First-principles data

crystal, system, functional, remark, result
amorphous In-Ga-Zn-O (In:Ga:Zn = 3:2:1), "O atom (bonded to 1 In, 1 Ga and 1 Zn at 1.83 to 2.11 Å), defect-free, quenched sample 8", r2SCAN with semicore states, "such values missed their lab check; a learned potential made the glass; the sign means little, as η is near 1", ¹⁷O NMR quadrupolar coupling parameter C_Q 4.43 MHz
amorphous In-Ga-Zn oxide (In:Ga:Zn = 10:1:1), "O atom (bonded to 2 In and 1 Ga; 2.90 Å from the defect) at an O vacancy (charge 0; the missing O was bonded to 2 In and 1 Ga; nearest metals Ga at 1.5 Å, In at 1.6 Å, In at 2.3 Å, In at 3.2 Å and In at 3.5 Å)", HSE06 on r2SCAN geometries, such values missed their lab check; a learned potential made the glass, ¹⁷O NMR quadrupolar coupling parameter C_Q 5.34 MHz
amorphous In-Ga-Zn-O (In:Ga:Zn = 1:2:1), "O atom (bonded to 1 In, 1 Ga and 1 Zn; 2.78 Å from the defect) at an O vacancy with one H 2.3 Å away (charge -1; as H on metal; the missing O was bonded to 1 In, 2 Ga and 1 Zn; the metals nearest to the vacant site are Ga at 1.6 Å, In at 1.7 Å, Ga at 2.5 Å, Zn at 2.6 Å and In at 3.7 Å)", LAK on r2SCAN geometries, "such values missed their lab check; a learned potential made the glass; metals trap two of the electrons, and in HSE06 such forms are almost never as stable as charge +1", ¹⁷O NMR quadrupolar coupling parameter C_Q 3.91 MHz
non-crystalline In-Ga oxide of metal composition In:Ga = 1:2, "O atom (bonded to 1 In and 2 Ga at 1.91 to 2.17 Å), defect-free, quenched sample 8", r2SCAN with semicore states, such values missed their lab check; a learned potential made the glass, ¹⁷O NMR quadrupolar coupling parameter C_Q 5.22 MHz
non-crystalline Ga-Zn oxide of metal composition Ga:Zn = 1:5, "O atom (bonded to 4 Zn; 2.86 Å from the defect) at an O vacancy with one H 2.3 Å away (charge -1; as H on metal; the missing O was bonded to 2 Ga and 1 Zn; the metals nearest to the vacant site are Ga at 1.6 Å, Ga at 1.8 Å, Zn at 2.5 Å, Zn at 2.9 Å and Zn at 3.3 Å)", r2SCAN, "such values missed their lab check; a learned potential made the glass; metals trap two of the electrons, and in HSE06 such forms are almost never as stable as charge +1; the sign means little, as η is near 1", ¹⁷O NMR quadrupolar coupling parameter C_Q 1.27 MHz; quadrupole asymmetry parameter η 0.95
non-crystalline In-Ga oxide of metal composition In:Ga = 2:1, "O atom (bonded to 3 In at 2.08 to 2.24 Å), defect-free, quenched sample 4", LAK on r2SCAN geometries, such values missed their lab check; a learned potential made the glass, ¹⁷O NMR quadrupolar coupling parameter C_Q 5.65 MHz
amorphous Ga-Zn oxide (Ga:Zn = 1:1), "O atom (bonded to 1 Ga and 2 Zn; 2.92 Å from the defect) at an O vacancy holding one H (charge +1; as H on metal; the missing O was bonded to 2 Ga and 1 Zn; nearest metals Zn at 1.9 Å, Ga at 2.0 Å, Ga at 3.1 Å, Zn at 3.3 Å and Zn at 3.5 Å)", r2SCAN, such values missed their lab check; a learned potential made the glass, ¹⁷O NMR quadrupolar coupling parameter C_Q 4.05 MHz; quadrupole asymmetry parameter η 0.44
amorphous In-Ga-Zn-O (In:Ga:Zn = 2:1:3), "O atom (bonded to 1 In, 1 Ga and 2 Zn at 1.90 to 2.18 Å), defect-free, quenched sample 5", r2SCAN with semicore states, "such values missed their lab check; a learned potential made the glass; the sign means little, as η is near 1", ¹⁷O NMR quadrupolar coupling parameter C_Q 1.70 MHz
amorphous In-Ga oxide (In:Ga = 1:5), "O atom (bonded to 1 In and 2 Ga; 2.80 Å from the defect) at an O vacancy holding one H (charge -1; as H on metal; the missing O was bonded to 1 In and 2 Ga; nearest metals Ga at 1.7 Å, In at 1.8 Å, Ga at 2.2 Å, Ga at 3.2 Å and Ga at 3.3 Å)", LAK on r2SCAN geometries, "such values missed their lab check; a learned potential made the glass; metals trap two of the electrons, and in HSE06 such forms are almost never as stable as charge +1", ¹⁷O NMR quadrupolar coupling parameter C_Q 4.77 MHz
amorphous In-Ga-Zn oxide (In:Ga:Zn = 3:1:1), "O atom (bonded to 3 In and 1 Zn; 3.61 Å from the defect) at an O vacancy holding one H (charge +1; as H on metal; the missing O was bonded to 2 In, 1 Ga and 1 Zn; nearest metals Ga at 1.8 Å, Zn at 2.3 Å, In at 2.6 Å, In at 2.9 Å and In at 3.1 Å)", HSE06 on r2SCAN geometries, such values missed their lab check; a learned potential made the glass, ¹⁷O NMR quadrupolar coupling parameter C_Q 2.35 MHz
am-In₂O₃, "O atom (bonded to 4 In; to 3 In without the defect; 3.06 Å from the defect) at interstitial H (charge -1; as a hydroxyl; nearest metals In at 2.6 Å, In at 2.7 Å, In at 2.7 Å, In at 2.9 Å and In at 2.9 Å)", LAK on r2SCAN geometries, "such values missed their lab check; a learned potential made the glass; metals trap two of the electrons, and in HSE06 such forms are almost never as stable as charge +1; includes a lasting rearrangement of the glass", ¹⁷O NMR quadrupolar coupling parameter C_Q 1.27 MHz
non-crystalline In-Ga oxide of metal composition In:Ga = 3:1, "O atom (bonded to 2 In and 1 Ga; 2.82 Å from the defect) at interstitial H (charge -1; as H on metal; nearest metals Ga at 1.6 Å, In at 2.3 Å, In at 3.0 Å, Ga at 3.4 Å and In at 3.5 Å)", HSE06 on r2SCAN geometries, such values missed their lab check; a learned potential made the glass; usually not the lowest form at this charge; includes a lasting rearrangement of the glass, ¹⁷O NMR quadrupolar coupling parameter C_Q 5.43 MHz
amorphous In-Ga-Zn-O (In:Ga:Zn = 1:4:1), "O atom (bonded to 1 In, 1 Ga and 2 Zn at 1.88 to 2.29 Å), defect-free, quenched sample 3", r2SCAN with semicore states, such values missed their lab check; a learned potential made the glass, ¹⁷O NMR quadrupolar coupling parameter C_Q 2.62 MHz
non-crystalline Ga-Zn oxide of metal composition Ga:Zn = 2:1, "O atom (bonded to 3 Ga and 1 Zn; 3.36 Å from the defect) at interstitial H (charge -1; as H on metal; nearest metals Ga at 1.6 Å, Zn at 1.8 Å, Ga at 3.0 Å, Ga at 3.1 Å and Ga at 3.2 Å)", HSE06 on r2SCAN geometries, such values missed their lab check; a learned potential made the glass; usually not the lowest form at this charge; includes a lasting rearrangement of the glass, ¹⁷O NMR quadrupolar coupling parameter C_Q -3.36 MHz
a-InGaZnO₄ at a low density of 4.75 g/cm³, "O atom (bonded to 3 In and 1 Ga; to 3 In without the defect; 3.36 Å from the defect) at interstitial H (charge -1; as a hydroxyl; nearest metals Zn at 2.6 Å, Zn at 2.7 Å, In at 3.0 Å, Ga at 3.5 Å and In at 3.8 Å)", LAK on r2SCAN geometries, "such values missed their lab check; a learned potential made the glass; the structure isn't a minimum in HSE06; metals trap two of the electrons, and in HSE06 such forms are almost never as stable as charge +1; includes a lasting rearrangement of the glass", ¹⁷O NMR quadrupolar coupling parameter C_Q 4.34 MHz
amorphous In-Ga-Zn oxide (In:Ga:Zn = 1:3:2), "O atom (bonded to 1 In and 2 Ga; 2.85 Å from the defect) at an O vacancy with one H 2.2 Å away (charge -1; as H on metal; the missing O was bonded to 3 Ga; the metals nearest to the vacant site are Ga at 1.6 Å, Ga at 1.6 Å, Ga at 2.5 Å, Ga at 3.2 Å and Ga at 3.3 Å)", HSE06 on r2SCAN geometries, "such values missed their lab check; a learned potential made the glass; metals trap two of the electrons, and in HSE06 such forms are almost never as stable as charge +1", ¹⁷O NMR quadrupolar coupling parameter C_Q 5.39 MHz
amorphous In-Ga-Zn oxide (In:Ga:Zn = 5:1:6), "O atom (bonded to 1 Ga and 3 Zn at 1.86 to 2.11 Å), defect-free, quenched sample 7", r2SCAN with semicore states, such values missed their lab check; a learned potential made the glass, ¹⁷O NMR quadrupolar coupling parameter C_Q -2.51 MHz
amorphous In-Zn oxide (In:Zn = 2:1), "O atom (bonded to 3 In and 1 Zn; 2.91 Å from the defect) at an O vacancy holding one H (charge +1; as H on metal; the missing O was bonded to 3 In and 1 Zn; nearest metals In at 2.1 Å, In at 2.2 Å, In at 2.5 Å, Zn at 2.7 Å and In at 3.6 Å)", r2SCAN, "such values missed their lab check; a learned potential made the glass; includes a lasting rearrangement of the glass; the sign means little, as η is near 1", ¹⁷O NMR quadrupolar coupling parameter C_Q 2.49 MHz; quadrupole asymmetry parameter η 0.98
amorphous In-Ga-Zn oxide (In:Ga:Zn = 1:1:4), "O atom (bonded to 4 Zn; 3.58 Å from the defect) at an O vacancy (charge +2; the missing O was bonded to 1 In and 2 Zn; nearest metals Zn at 1.9 Å, Zn at 2.2 Å, Zn at 2.6 Å, In at 3.0 Å and In at 3.4 Å)", r2SCAN, such values missed their lab check; a learned potential made the glass, ¹⁷O NMR quadrupolar coupling parameter C_Q -1.46 MHz; quadrupole asymmetry parameter η 0.50
amorphous In-Ga-Zn-O (In:Ga:Zn = 1:3:6), "O atom (neighbours Zn at 1.92 Å (which has 4 O), Zn at 1.92 Å (4 O), Zn at 1.96 Å (4 O), In at 2.15 Å (6 O); 2.64 Å from the defect) at an O vacancy (charge +2; the missing O was bonded to 1 Ga and 2 Zn; nearest metals Zn at 2.3 Å, Zn at 2.4 Å, Ga at 2.5 Å, Zn at 2.9 Å and Ga at 3.0 Å)", r2SCAN, such values missed their lab check; a learned potential made the glass, ¹⁷O NMR quadrupolar coupling parameter C_Q 1.87 MHz; quadrupole asymmetry parameter η 0.33
amorphous In-Ga-Zn-O (In:Ga:Zn = 4:2:3), "O atom (bonded to 2 In and 1 Ga; 3.45 Å from the defect) at an O vacancy with one H 2.8 Å away (charge -1; as H on metal; the missing O was bonded to 3 In; the metals nearest to the vacant site are In at 1.9 Å, In at 2.0 Å, In at 2.5 Å, In at 3.1 Å and In at 3.2 Å)", LAK on r2SCAN geometries, "such values missed their lab check; a learned potential made the glass; metals trap two of the electrons, and in HSE06 such forms are almost never as stable as charge +1", ¹⁷O NMR quadrupolar coupling parameter C_Q 4.77 MHz
non-crystalline In-Ga oxide of metal composition In:Ga = 1:1, "O atom (bonded to 4 In and 1 Ga; 3.23 Å from the defect) at an O vacancy holding one H (charge -1; as H on metal; the missing O was bonded to 1 In and 2 Ga; nearest metals Ga at 1.6 Å, Ga at 1.6 Å, In at 2.3 Å, In at 3.4 Å and Ga at 3.6 Å)", LAK on r2SCAN geometries, "such values missed their lab check; a learned potential made the glass; metals trap two of the electrons, and in HSE06 such forms are almost never as stable as charge +1; the sign means little, as η is near 1", ¹⁷O NMR quadrupolar coupling parameter C_Q 1.85 MHz
non-crystalline Ga-Zn oxide of metal composition Ga:Zn = 1:2, "O atom (bonded to 1 Ga and 2 Zn; 2.78 Å from the defect) at an O vacancy (charge 0; the missing O was bonded to 1 Ga and 3 Zn; nearest metals Zn at 1.4 Å, Ga at 1.7 Å, Zn at 1.9 Å, Zn at 2.4 Å and Zn at 3.4 Å)", HSE06 on r2SCAN geometries, such values missed their lab check; a learned potential made the glass, ¹⁷O NMR quadrupolar coupling parameter C_Q 4.92 MHz
amorphous In-Ga-Zn-O (In:Ga:Zn = 2:3:1), "O atom (bonded to 1 In, 1 Ga and 1 Zn; 2.01 Å from the defect) at an O vacancy (charge +2; the missing O was bonded to 3 In; nearest metals In at 2.2 Å, In at 2.4 Å, In at 2.7 Å, Ga at 2.8 Å and Zn at 3.3 Å)", HSE06 on r2SCAN geometries, "such values missed their lab check; a learned potential made the glass; the sign means little, as η is near 1", ¹⁷O NMR quadrupolar coupling parameter C_Q 3.68 MHz
amorphous In-Ga-Zn oxide (In:Ga:Zn = 4:1:1), "O atom (bonded to 2 In and 1 Ga at 1.79 to 2.15 Å), defect-free, quenched sample 6", r2SCAN with semicore states, such values missed their lab check; a learned potential made the glass, ¹⁷O NMR quadrupolar coupling parameter C_Q 4.44 MHz
non-crystalline Ga-Zn oxide of metal composition Ga:Zn = 5:1, "O atom (bonded to 3 Ga; 2.84 Å from the defect) at two interstitial H from a split H2 (charge 0; as one H on metal and a hydroxyl; the metals nearest to either H are Ga at 1.6 Å, Ga at 2.4 Å, Ga at 2.5 Å, Zn at 2.8 Å and Ga at 3.0 Å)", LAK on r2SCAN geometries, such values missed their lab check; a learned potential made the glass, ¹⁷O NMR quadrupolar coupling parameter C_Q 2.89 MHz
non-crystalline In-Zn oxide of metal composition In:Zn = 1:3, "O atom (neighbours Zn at 1.92 Å (which has 4 O), Zn at 1.96 Å (3 O), In at 2.12 Å (5 O), Zn at 2.27 Å (3 O); 2.71 Å from the defect) at interstitial H (charge -1; as H on metal; nearest metals Zn at 1.6 Å, Zn at 1.7 Å, In at 3.0 Å, Zn at 3.0 Å and In at 3.1 Å)", r2SCAN, such values missed their lab check; a learned potential made the glass; the structure isn't a minimum in HSE06; usually not the lowest form at this charge, ¹⁷O NMR quadrupolar coupling parameter C_Q 3.62 MHz; quadrupole asymmetry parameter η 0.50
amorphous In-Ga-Zn-O (In:Ga:Zn = 2:1:1), "O atom (bonded to 2 In and 1 Ga; 3.60 Å from the defect) at an O vacancy with one H 2.1 Å away (charge -1; as H on metal; the missing O was bonded to 2 In and 1 Ga; the metals nearest to the vacant site are Ga at 1.5 Å, In at 1.7 Å, In at 2.3 Å, Ga at 3.8 Å and In at 3.9 Å)", r2SCAN, "such values missed their lab check; a learned potential made the glass; metals trap two of the electrons, and in HSE06 such forms are almost never as stable as charge +1", ¹⁷O NMR quadrupolar coupling parameter C_Q 3.74 MHz; quadrupole asymmetry parameter η 0.18
amorphous In-Ga-Zn oxide (In:Ga:Zn = 2:1:2), "O atom (bonded to 2 In and 1 Zn; 3.76 Å from the defect) at two interstitial H from a split H2 (charge 0; as one H on metal and a hydroxyl; the metals nearest to either H are In at 1.9 Å, Zn at 2.4 Å, Zn at 2.4 Å, Zn at 2.5 Å and Zn at 2.5 Å)", HSE06 on r2SCAN geometries, such values missed their lab check; a learned potential made the glass, ¹⁷O NMR quadrupolar coupling parameter C_Q 5.27 MHz
am-Ga₂O₃, "O atom (bonded to 3 Ga at 1.83 to 2.01 Å) (the lower in coupling of 2 such), defect-free, quenched sample 8", LAK on r2SCAN geometries, such values missed their lab check; a learned potential made the glass, ¹⁷O NMR quadrupolar coupling parameter C_Q 4.36 MHz
amorphous In-Zn oxide (In:Zn = 1:5), "O atom (bonded to 4 Zn at 1.96 to 2.08 Å), defect-free, quenched sample 3", r2SCAN with semicore states, such values missed their lab check; a learned potential made the glass, ¹⁷O NMR quadrupolar coupling parameter C_Q -3.22 MHz